Crystal; Space group; System; Functional; Remark; Log10 of the vacancies per host atom needed to trap half of the S (100 °C); Log10 of the vacancies per host atom needed to trap half of the S (400 °C); Log10 of the vacancies per host atom needed to trap half of the S (800 °C)
Ni2Si; Pnma; S trapped at a vacancy of Si; RPBE on rescaled r2SCAN geometries; "not checked against measurements; the small cell strains the interstitial, raising its energy"; -54.0; -30.2; -19.1